First-principles data

| crystal | symmetry | system | method | remark | result |
|---|---|---|---|---|---|
| monoclinic HfO2 | P21/c | interstitial N, net spin 0 μB at charge +1 and 1 μB at charge 0, in a metastable form at charge 0 | r²SCAN | such values missed their lab check | structural relaxation energy of the q = +1 state from the atomic positions of the q = 0 state 1.53 eV |
| beta-trisilicon tetranitride | P6$_3$/m, #176 | silicon-site arsenic, total magnetization (μB): 1 for q = 0, 0 for q = -1, metastable minimum for q = -1 | HISS | one charge is never the lowest (negative U); such values missed their lab check | structural relaxation energy of the q = 0 state from the atomic positions of the q = -1 state 1.54 eV; structural relaxation energy of the q = -1 state from the atomic positions of the q = 0 state 1.45 eV |